First-principles data

formula	symmetry	case	theory	result
SbYZr	#139	Pb_Sb, 1 out of 10	r2SCAN	energy of substitution 1.29 eV
AlPo2Tl(101) surface	#140	5.4 Å slab	LDA	surface energy γ 0.26 J m⁻²
N3Ti2Zr	#164	C_N (site 4 of 4), 1 out of 24	LDA	N(E) within ~0.4 eV of EF 0.381 states/eV per atom
In3Ga4AlAs8	Amm2	neutral H interstitial, 32-atom cell, from the pure elements	MACE-MPA-0 (machine-learned potential)	energy of formation 1.12 eV
Pd4Pt4Zn(100) surface	#139	8.2 Å slab	PBEsol	N(E) within ~0.2 eV of EF 1.398 states/eV per atom
C2CdCoO6	#148	neutral C_Cd, supercell of 40 atoms	HSE06	mean outward displacement of first-shell atoms from the defect site -0.057 Å; displacement d_max of the most displaced host atom 0.759 Å
Al2AsInP2(10-10) surface	#186	6.9 Å slab	r2SCAN	E_vac − E_VBM 5.14 eV
Cr3Si-type Mo3Pt	-	Ni_Mo, 1 out of 24	PBEsol	N(E) within ~0.4 eV of EF 0.945 states/eV per atom
HfCrAl4	Pmma	-	PBEsol	N(E) within ~0.4 eV of EF 0.568 states/eV per atom; spin polarization near the Fermi level -8.36 %; maximum spin magnetic moment on a single atom 0.980 Bohr magnetons
Co8Pt	#139	neutral Va_Co (next to 10 Co and 2 Pt), supercell of 27 atoms	PBEsol+DMFT	maximum dynamically screened moment of a d shell in the paramagnetic state 1.215 Bohr magnetons; maximum short-time (τ = 0) d-shell moment 1.754 Bohr magnetons
MgHf2C	R3m	(11-20) surface, 6.5 Å film	HSE06	N(E) within ~0.2 eV of EF 0.477 states/eV per atom
MoN	P31c	Hf substituting for Mo (site 1 of 2), 1 in 24	r2SCAN	unit-cell edge length a 5.749 Å; unit-cell parameter c 5.652 Å; relative change in volume per atom 0.703 %
Ba2NbMoO6	Fm-3m	Sc substituting for Mo, 1 in 4	HSE06	N(E) within ~0.4 eV of EF 0.005 states/eV per atom; total spin moment per cell 9 Bohr magnetons; maximum spin magnetic moment on a single atom 1.835 Bohr magnetons
Al2GaV5(100) surface	#139	3.7 Å slab	HSE06	E_vac − EF 4.39 eV
CuFePd4Pt3	#42	-	SevenNet-0 (machine-learned potential)	G_Hill 40.99 GPa; VRH Young's modulus 113.7 GPa; max. Γ phonon freq. (computed cell) 178.4 cm-1; mixing energy relative to FePt4Pd4 and FeCu4Pd4 in the I4/mmm structure -19.26 meV atom⁻¹; Poisson's ratio from the Hill-averaged bulk and shear moduli 0.386; longitudinal sound velocity vl (polycrystalline) 3.959 km s⁻¹
NbWS3Se	Pm	neutral Nb vacancy, 36-atom cell	r2SCAN+D3(BJ)	N(E) within ~0.4 eV of EF 0.439 states/eV per atom